Computed values

LaMgTiN3 (Cmcm, No. 63) was studied in r²SCAN, where its D_calc equals 5.35 g/cm^3 and its E_coh per atom equals 5.54 eV atom⁻¹.
Within HSE, Ca2PtRhF8 (C2/m, No. 12) is found to have a formation energy of -2.71 eV atom⁻¹.
Within r²SCAN, AlB3N4 (P-43m, No. 215) is found to have a computed band gap of 4.17 eV.
Within r²SCAN, FeB-type ThSi is found to have a D_calc of 8.86 g/cm^3, a decomposition energy ΔEd (compound minus competing phases) of -29 meV atom⁻¹, an E_coh per atom of 6.02 eV atom⁻¹ and an electronic DOS g(EF) of 0.55 per eV per atom. As measured, ThSi (Pnma) has a density of 9.08 g/cm³ (FeB type, x-ray).
Cu3SnO4 (P-1) was studied in r2SCAN+rVV10, where its atomic volume equals 12.2 Å³ per atom.
MnGa (Pmma, No. 51) was studied in r²SCAN, where its atomic volume equals 14.2 Å³ per atom.
AlB3C3 (R-3c, No. 167) was studied in r²SCAN, where its elastic shear modulus equals 123 GPa and its Young's modulus equals 303 GPa.
Zr2Zn2Sn (P-31m, No. 162) was studied in r²SCAN, where its atomic volume equals 19.0 Å³ per atom.
Within r2SCAN+rVV10, LaCo2As3 (C2/c, No. 15) is found to have an atomic volume of 17.3 Å³ per atom.
Within DD-r2SCANH, Al2(N3)3N (R-3m, No. 166) is found to have an excess of the smallest direct bandgap over the fundamental bandgap at the DD-r2SCANH level of 0.00 eV.
Within r²SCAN, AgPdNbO4 (Imm2, No. 44) is found to have a total magnetic moment per atom of 0.00 μB/atom.
TiTaF7 (Imma, No. 74) was studied in r2SCAN+U+rVV10, where its maximum magnetic moment on an individual atom equals 1.17 μ_B, its magnetization equals 0.16 T, its abs(P(EF)) equals 100 % and its energy of the lowest non-ferromagnetic order relative to the ferromagnetic state equals 10 meV per magnetic atom.
Within r²SCAN, Cd4BeO5 (P2_1, No. 4) is found to have a computed direct gap Eg^dir of 1.43 eV.
Within r²SCAN, CsBaLaIrO6 (F-43m, No. 216) is found to have an atomic volume of 16.1 Å³ per atom.
ZrO2 (C2/m, No. 12) was studied in r²SCAN, where its elastic shear modulus equals 32 GPa and its Young's modulus equals 84 GPa. When ZrO2 (monoclinic, P21/c) is measured, the shear modulus is 96.3 GPa (polycrystal, 298 K). When ZrO2 (phase not stated) is measured, the Young's modulus is 200 GPa (ceramic, in tension).
Within G0W0 with the Bethe-Salpeter equation (from r2SCAN), C20H18O2N4 (P-1, No. 2) is found to have an energy of the lowest-lying direct excitonic state at the G₀W₀+BSE level of 1.96 eV, a computed exciton binding energy included in the optical gap of 0.41 eV and a first singlet exciton binding energy using G0W0 levels of 0.41 eV.